When La2AgSn2(100) (P4/mbm) (7.6-Å-thick slab) is calculated with HSE06 hybrid DFT, the DOS within ~0.2 eV of EF is 0.595 states/eV per atom. When the (110) surface of Rh2NiAl (Fm-3m) (4.2 Å film) is calculated with DFT-LDA, the DOS within ~0.2 eV of EF is 1.417 states/eV per atom, the electron spin polarization in an energy window around EF is -33.73 % and the maximum local spin moment is 0.725 μB. When the (10-11) surface of Pd4Ag (R-3m) (4.8 Å film) is calculated with BEEF-vdW (remark: doubtful), the DOS within ~0.2 eV of EF is 1.721 states/eV per atom. When Sc2ZrN3(10-10) (P-3m1) (8.3-Å-thick slab) is calculated with optB88-vdW, the DOS within ~0.2 eV of EF is 0.352 states/eV per atom. When Ti2NbZn3(110) (P4/mmm) (7.9-Å-thick slab) is calculated with DFT-LDA, the DOS within ~0.2 eV of EF is 1.150 states/eV per atom. When HfTaGe(001) (P4/nmm) (14.8-Å-thick slab) is calculated with DFT (PBEsol), the DOS within ~0.2 eV of EF is 1.044 states/eV per atom. We ran r2SCAN meta-GGA on ZrPtIn (F-43m) and found that its DOS within ~0.2 eV of EF is 1.918 states/eV per atom and its ⟨vF⟩ is 1.616 10⁵ m/s. We ran HSE06 hybrid DFT on Sc3Co2Si4(010) (C2/m) (3.9-Å-thick slab) and found that its DOS within ~0.2 eV of EF is 0.357 states/eV per atom. When the (001) surface of MoPt6Ni5 (Immm) (11.4 Å film) is calculated with r2SCAN meta-GGA, the DOS within ~0.2 eV of EF is 0.845 states/eV per atom, the electron spin polarization in an energy window around EF is -44.42 % and the maximum local spin moment is 0.863 μB. When TiRuFeAl(110) (F-43m) (8.4-Å-thick slab) is calculated with DFT (PBEsol), the DOS within ~0.2 eV of EF is 0.906 states/eV per atom, the electron spin polarization in an energy window around EF is -36.87 % and the maximum local spin moment is 1.890 μB. We ran rMS-RPBEl on a film, in (001) orientation, of CrAl12 (thickness of about 8 Å, with substitution of the outermost Al by Ga) (remark: doubtful) and found that its DOS within ~0.2 eV of EF is 0.347 states/eV per atom and its maximum local spin moment is 1.657 μB. When a film, in (110) orientation, of CaScZnGa (thickness of about 7 Å, with substitution of the outermost Ca by La) is calculated with DFT-LDA, the DOS within ~0.2 eV of EF is 0.890 states/eV per atom.